Computed values

Within HSE06+BSE, orthorhombic-I HfO2 (space group Pbca) (+2% uniaxial strain along [100]) is found to have a refractive index at 589 nm with excitons of 2.227. As measured, unstrained HfO2 (phase not stated) has a refractive index of 1.95 (infrared). Within DFT (PBEsol), Au$_2$ScYSi$_2$ (space group P3m1, No. 156) (keeping the YScAu$_2$Ge$_2$ lattice) (remark: doubtful: the average over energy may be far from the value at the Fermi level itself, and can even change the other way) is found to have a density of states within about 0.2 eV of the Fermi level of 0.302 states/eV per atom. Within DFT (PBEsol), NbLi$_3$S$_3$Se (space group R3m, No. 160) is found to have a volume of 27.7 Å³ per atom. PtCu$_2$ (space group P$\bar{3}$m1, No. 164) was studied in DFT (r2SCAN), where its density of states within about 0.2 eV of the Fermi level equals 0.336 states/eV per atom, its mean Fermi velocity equals 8.779 10⁵ m/s, its shear modulus (Hill average) equals 70.02 GPa, its Young's modulus (Hill average) equals 187.5 GPa, its elastic constant C11 equals 328.2 GPa and its elastic constant C12 equals 137.4 GPa. Sn$_3$Ag$_2$Au$_4$ (space group C2/m, No. 12) was studied in PET-OMAD-S (machine-learned potential), where its shear modulus (Hill average) equals 15.09 GPa, its Young's modulus (Hill average) equals 42.92 GPa, its Poisson's ratio (Hill average) equals 0.422, its longitudinal speed of sound in a polycrystal equals 2.955 km/s, its transverse speed of sound in a polycrystal equals 1.085 km/s and its elastic Debye temperature equals 136.1 K. Sn$_2$TiWS$_8$ (space group C2/m, No. 12) was studied in DFT (r2SCAN), where its lattice constant a equals 12.49 Å, its lattice constant b equals 7.458 Å, its lattice constant c equals 6.916 Å, its density equals 4.475 g/cm³, its mean distance to the nearest neighbour equals 2.449 Å and its β of the conventional cell equals 123.3 °. Within hybrid DFT (HSE06), Mg6SeS2Te3 (space group P31m) (+0.5% biaxial strain in the (0001) plane) is found to have a mean electron effective mass of 0.24 electron masses. Al$_2$GaMn (space group I4/mmm, No. 139) was studied in MACE-MPA-0 (machine-learned potential), where its volume equals 14.1 Å³ per atom.